DFT results

r2SCANh gives TaBe8Sn7As16 (space group I-4, no. 82) a density of 5.38 g/cm³ and an energy above competing phases of 68 meV/atom. r²SCAN gives La3Mg2Pd3In (space group Amm2, no. 38) a density of 6.87 g/cm³, an energy above competing phases of 1 meV/atom, a cohesive energy of 4.06 eV/atom and a states at Fermi level of 0.67 per eV per atom. As measured, ScCl3 (R-3) has a density of 2.4 g/cm³ (298 K) and a cohesive energy of 4.45 eV per atom (heats of formation). r²SCAN gives ScCl3 (scandium chloride) (space group P-31m, no. 162) a density of 2.28 g/cm³ and a cohesive energy of 4.42 eV/atom. r2SCAN+U predicts that Ni16HfSi15O48 (space group P1) has a density of 4.57 g/cm³ and an energy above competing phases of 40 meV/atom.